At the PBEsol level, hexagonal Mg14 Na1 Nb1 (space group P-6m2) (+3% biaxial strain in the (11-20) plane) (remark: doubtful) shows an energy relative to the unstrained cell of 7.976 meV/atom.
At the PBE+D3(BJ) level, HfPtS4 (space group P2/m) (+2% biaxial strain in the (100) plane, other dimensions held) shows an energy relative to the unstrained cell of 7.282 meV/atom and a mean in-plane stress, positive in tension of 3.043 GPa.
At the PET-OMAD-S (machine-learned potential) level, CuPt-ordered InGaAs2 (space group R3m) (+1% biaxial strain in the (0001) plane, other dimensions held) shows an energy relative to the unstrained cell of 2.109 meV/atom and a mean in-plane stress, positive in tension of 1.312 GPa.
At the EAM (force field) level, orthorhombic Fe1 Ni6 Pt1 (space group Cmcm) (+0.75% biaxial strain in the (010) plane) shows an energy relative to the unstrained cell of 1.307 meV/atom and a mean in-plane stress, positive in tension of 2.489 GPa.
At the rev-vdW-DF2 level, monoclinic Mo2 S1 Se2 Te1 (space group Pm) (-2% uniaxial strain along [010]) shows an energy relative to the unstrained cell of 4.586 meV/atom and a uniaxial stress, positive in tension of -3.471 GPa.
According to PBE, tetragonal Cd1 Se5 Zn4 (space group I-4m2) (+0.8% uniaxial strain along [110]) has an energy relative to the unstrained cell of 0.168 meV/atom and a uniaxial stress, positive in tension of 0.336 GPa.
At the r2SCAN level, cubic Al1 N1 (space group Fm-3m) (-3% biaxial strain in the (110) plane) shows an energy relative to the unstrained cell of 36.19 meV/atom and a mean in-plane stress, positive in tension of -24.08 GPa.
According to MACE-MPA-0 (machine-learned potential), monoclinic Co1 Pd1 Si2 (space group P2_1) (+1% biaxial strain in the (001) plane) has an energy relative to the unstrained cell of 1.346 meV/atom and a mean in-plane stress, positive in tension of 1.763 GPa.
According to MACE-MPA-0 (machine-learned potential), orthorhombic Ag3 Pd3 Sn2 (space group Pmm2) (+1% biaxial strain in the (001) plane) has an energy relative to the unstrained cell of 1.216 meV/atom and a mean in-plane stress, positive in tension of 1.071 GPa.
According to MACE-MPA-0 (machine-learned potential), monoclinic Al1 Ga2 O6 Sc1 (space group Cm) (-1.5% biaxial strain in the (100) plane) has an energy relative to the unstrained cell of 3.403 meV/atom and a mean in-plane stress, positive in tension of -3.417 GPa.
According to PBEsol, HfTiO4 (space group Pmmm) (+2.25% shear strain between [001] and [100]) has an energy relative to the unstrained cell of 1.841 meV/atom and a shear stress of 2.295 GPa.
At the PET-OMAD-S (machine-learned potential) level, orthorhombic Ga1 In2 P3 (space group Imm2) (+1.6% uniaxial strain along [010]) shows an energy relative to the unstrained cell of 1.688 meV/atom and a uniaxial stress, positive in tension of 1.429 GPa.
According to PET-OMAD-S (machine-learned potential), monoclinic Ca1 Na2 O4 Sn1 (space group C2/m) (+0.8% biaxial strain in the (010) plane) has an energy relative to the unstrained cell of 0.816 meV/atom and a mean in-plane stress, positive in tension of 1.278 GPa.
At the LDA level, orthorhombic NaBF4 (+3.6% shear strain between [010] and [001]) shows an energy relative to the unstrained cell of 0.862 meV/atom and a shear stress of 0.737 GPa.
At the MACE-MPA-0 (machine-learned potential) level, tetragonal Ir1 O4 Ru1 (space group P-42_1m) (+3% biaxial strain in the (110) plane, other dimensions held) shows an energy relative to the unstrained cell of 36.63 meV/atom and a mean in-plane stress, positive in tension of 16.72 GPa.
At the MACE-MPA-0 (machine-learned potential) level, monoclinic Cu5 Mn1 (space group P2/m) (+1.5% uniaxial strain along [001]) shows an energy relative to the unstrained cell of 1.682 meV/atom and a uniaxial stress, positive in tension of 2.885 GPa.
According to PET-MAD-S 1.6 (machine-learned potential), orthorhombic Hf2 Ni3 Si4 (space group Cmce) (+1% biaxial strain in the (001) plane) has an energy relative to the unstrained cell of 2.604 meV/atom and a mean in-plane stress, positive in tension of 3.088 GPa.
At the GFN1-xTB (tight binding) level, a sheet of Mo3 S1 Se5 (-0.75% biaxial strain in its plane) shows an energy relative to the unstrained cell of 1.092 meV/atom and a mean in-plane stress, positive in tension of -0.738 N/m.
According to PET-OMAD-S (machine-learned potential), rutile MgF2 (space group P4_2/mnm) (-3.6% biaxial strain in the (001) plane) has an energy relative to the unstrained cell of 17.42 meV/atom and a mean in-plane stress, positive in tension of -7.352 GPa.
According to MACE-MPA-0 (machine-learned potential), trigonal N3 Ti1 Zr2 (space group P-3m1) (-1.5% biaxial strain in the (0001) plane) has an energy relative to the unstrained cell of 6.880 meV/atom and a mean in-plane stress, positive in tension of -6.537 GPa.
At the MACE-MPA-0 (machine-learned potential) level, NaCd (space group Pmmn) (-1.2% uniaxial strain along [100]) (remark: doubtful: it relaxed to a cell whose proportions differ from the given one's by over 8%) shows an energy relative to the unstrained cell of 0.075 meV/atom and a uniaxial stress, positive in tension of -0.076 GPa.
According to PBE+D3(BJ), tetragonal S1 Se1 Zn2 (space group P-4m2) (+1% biaxial strain in the (001) plane) has an energy relative to the unstrained cell of 0.851 meV/atom and a mean in-plane stress, positive in tension of 0.788 GPa.
According to MACE-MPA-0 (machine-learned potential), NiSbS (space group P213) (+2.4% biaxial strain in the (001) plane) has an energy relative to the unstrained cell of 12.64 meV/atom and a mean in-plane stress, positive in tension of 4.468 GPa.
At the PET-OMat-S (machine-learned potential) level, orthorhombic Ga6 N1 P5 (space group C222) (+2.4% biaxial strain in the (001) plane) shows an energy relative to the unstrained cell of 9.060 meV/atom and a mean in-plane stress, positive in tension of 3.107 GPa.